HSE run on Ti3Si2O [C2/m, no. 12] (remark: without LO-TO splitting) finished: highest zone-center phonon = 460 cm-1
HSE run on BaMoS4 [I4_1/a, no. 88], +1.6% biaxial strain in the (001) plane finished: computed band gap = 1.9 eV
MACE-MPA-0 (machine-learned potential) run on SrAuS2 [R-3m, no. 166] finished: shear modulus (Hill average) = 6.28 GPa, Young's modulus (Hill average) = 16.87 GPa, elastic constant C11 = 19.80 GPa, elastic constant C12 = 5.37 GPa, elastic constant C13 = 20.57 GPa, elastic constant C33 = 85.43 GPa
HISS run on Nb3Pd [Pm-3n, no. 223] finished: density of states within about 0.2 eV of the Fermi level = 0.782 states/eV per atom, shear modulus (Hill average) = 91.03 GPa, Young's modulus (Hill average) = 238.7 GPa, elastic constant C11 = 401.5 GPa, elastic constant C12 = 115.5 GPa, elastic constant C44 = 66.73 GPa
r²SCAN+D3(BJ) run on GaSb3S3Te3 [Pm, no. 6], -1.5% uniaxial strain along [010], other dimensions held finished: computed band gap = 0.0 eV
r²SCAN+D3(BJ) run on C24H15F6O8PTe8 [P-1, no. 2] finished: volume = 13 Å³/atom
GGA-PBEsol run on Rh4Pd5 [I4/mmm, no. 139] finished: formation energy = 0.1 eV/atom
r²SCAN run on NbTa3Co7Cu [P3m1], +3% shear strain between [1-100] and [0001] finished: density of states within about 0.4 eV of the Fermi level = 1.073 states/eV per atom, spin polarisation near the Fermi level = -1.99 %, largest spin moment on one atom = 1.474 μB